Simulation summary

An inhibitor layer of butanoic acid (bound by nPrCOOH → C4H7O2* + ½ H2) on pristine Cu(111) (surface cell area 1.48 nm²) was studied in RPBE//r2SCAN+rVV10 (remark: r2SCAN+rVV10 missed its lab check on layers' densities and losses), where its reaction energy per newly adsorbed molecule as the surface density rises from 0 to 0.7 molecules/nm² equals 0.32 eV, its reaction energy per newly adsorbed molecule as the surface density rises from 0.7 to 1.3 molecules/nm² equals 0.35 eV, its reaction energy per newly adsorbed molecule as the surface density rises from 1.3 to 2 molecules/nm² equals 0.49 eV, its reaction energy per newly adsorbed molecule as the surface density rises from 2 to 2.7 molecules/nm² equals 0.60 eV, its reaction energy per newly adsorbed molecule as the surface density rises from 2.7 to 3.4 molecules/nm² equals 0.59 eV and its reaction energy per newly adsorbed molecule as the surface density rises from 3.4 to 4 molecules/nm² equals 0.97 eV.